Calculated properties

PBEsol on HSE06 geometries predicts that Ga-site Pt in gallium(III) phosphide (charge +1, spin 1, about Cs symmetry, nucleus: P with 1 Pt at 2.34 Å and 3 Ga at 2.38 to 2.39 Å, 2.34 Å from the atom with the most spin) (remark: the ground state is unsure; the isotropic part lacks core polarization; in a test radical the isotropic part was over 25% off the all-electron value) has an isotropic ³¹P hyperfine coupling constant of 96.7 MHz and a b(³¹P) (A∥ = a + 2b) of 33.1 MHz.